Simulation summary

Formula, Space group, System, Functional, Remark, Result
"single Cu atom on Se-deficient freestanding monolayer 1H-MoSe2, one Se atom removed from the top surface", -, landing site when arriving from above, r2SCAN+rVV10, -, Bader charge of Cu 0.03 e; Hirshfeld moment of Cu 0.11 μB; net spin moment 1 μB; shortest Cu-Mo distance 2.58 Å
sapphire (Al2O3), -, "Au interstitial defect (Au(i)), spin magnetic moments of 0 and 1 μB in charge states +3 and +2, respectively, metastable in charge state +2", DFT (r2SCAN), the same atoms are lower as another defect; such values missed their lab check, emission width at 0 K (electron capture at charge +3) 0.66 eV
amorphous In-Ga-Zn oxide (In:Ga:Zn = 1:2:1), -, "O atom (bonded to 1 In, 2 Ga and 1 Zn; 2.60 Å from the defect) at interstitial H (charge -1; as H on metal; nearest metals Zn at 1.7 Å, Ga at 1.9 Å, Ga at 2.5 Å, Ga at 2.8 Å and Zn at 3.1 Å)", DFT (r2SCAN), "not checked against measurements; a learned potential made the glass; usually not the lowest form at this charge; includes a lasting rearrangement of the glass; without the cell's charged background, about 0.2 eV higher per unit of positive charge; with the core hole its sign may differ", initial-state O 1s binding-energy shift (relative to its element's mean in the defect-free film) 0.04 eV; initial-state O 1s binding-energy shift (relative to the same atom without the defect) -0.18 eV
gaseous PtBr2⁺, -, "doublet, cation of: platinum dibromide", ωB97X-D3(BJ), a ground state's spin is unsure, zero-point energy 0.041 eV
substitutional nitrogen impurity (N_O) in low-density (5.24 g cm⁻³) amorphous InGaZnO4, -, "O site, originally CN = 3 with r(O–Ga) = 1.81, 1.86 Å and r(O–Zn) = 2.00 Å, EC − EF = 0, w.r.t. ½N2 and ½O2", DD-PBE0, "a learned potential made the glass; not checked against measurements, and a related check on crystals missed; one site in one model", formation energy (charge -1) 3.96 eV
CHCHCHCHCHC adsorbate on Ru/Si-terminated RuSi(110) in the CsCl structure, -, -, rev-vdW-DF2, -, net Bader charge on the adsorbate -1.98 e; work function change on adsorption (one adsorbate per 0.97 nm²) -0.67 eV; highest harmonic wavenumber of the adsorbate 3083 cm-1
"dehydrated amorphous SiO2 with 1.4 free OH groups per nm² and strained, exposed Si atoms", -, "AsH3 adsorbed, 1.45 nm² periodic slab model", r2SCAN+rVV10, one patch of a glass that a learned potential made; the slab has a lower form, shortest distance from the molecule's As to the surface's Si 2.50 Å; net Bader charge of the adsorbed molecule 0.13 e
anatase-phase TiO2/GeO2 superlattice with (001) interfaces, -, "3/1 cation-layer repeat, stress σ = 0, SG P-4m2, ideal anatase axes, a ≤ b", DFT (LDA), the same calculation in PBEsol on the r2SCAN+rVV10 structure missed its lab check, optical permittivity along a 6.08; optical permittivity along b 6.08; optical permittivity along c 5.77
"InMe3 adsorbed on Si(100)-(2×1), with one F on each dimer atom", -, 0.85 intact molecules per nm², r2SCAN+rVV10, "not checked against measurements; at best metastable, as a reacted form is lower in r2SCAN+rVV10", adsorption energy (negative if bound) -0.53 eV
CaZn2Al2, "I4/mmm, tetragonal", -, DFT (r2SCAN), not checked against measurements, share of the Fermi surface area (open sheets) 82 %; share of the Fermi surface area (closed hole pockets) 17 %
ion-pair production in the gas phase (e + CClBr2I → CClBrI⁺ + Br⁻ + e), -, -, PBE0-D3(BJ)//ωB97X-D3(BJ), not checked against measurements, thermochemical threshold energy at 0 K 6.63 eV
"hydroxyl-covered β-Ga2O3(010) (terminal OH: 5.8/nm², bridging OH: 5.8/nm²) after an uptake of 1.5 HCl/nm²", -, "reaction HCl(g) → HCl(surface, split or whole), in-plane supercell area: 1.37 nm2", RPBE//r2SCAN+rVV10, not checked against measurements, mean reaction energy (from zero up to this coverage) -0.74 eV; mean reaction energy (from 0.7 per nm² up to this coverage) -0.74 eV
S substituting for Al at the Σ9 (221)[1-10] symmetric tilt grain boundary in CsCl-type RuAl, -, "substitutional at an Al site 2.6 Å from the GB plane, one solute per 0.80 nm²", DFT (r2SCAN), not checked against measurements, segregation energy from a substitutional site in bulk RuAl (negative if bound) -0.63 eV
bare Cu(111), -, "etch step HCl(g) → Cl (on 3 Cu) + H (on 3 Cu) (HCl breaking its H-Cl bond), 0.88 nm² cell", RPBE//r2SCAN+rVV10, not checked against measurements, activation barrier (from the adsorbed state) 0.41 eV; transition-state energy (relative to the separated reactants) 0.53 eV; reverse barrier 1.14 eV; overall barrier (largest rise from any state to a later one) 0.53 eV
Σ5 (310)[001] symmetric tilt grain boundary in fluorite NiSi2, -, -, DFT (r2SCAN), not checked against measurements; the cut leaves faces that lie above the crystal's plain ones, work of separation 2.39 J/m²
4H-SiC, "P6_3mc, hexagonal", "W substituting for Si (W(Si)), lattice site of multiplicity 2 and Wyckoff letter a, bonded to 4 C, bond lengths averaging 1.88 Å", hybrid DFT (HSE06), -, "distance from the W atom to its nearest neighbour, C (charge -1) 2.04 Å; displacement of the W atom from the lattice site (charge -1) 0.10 Å"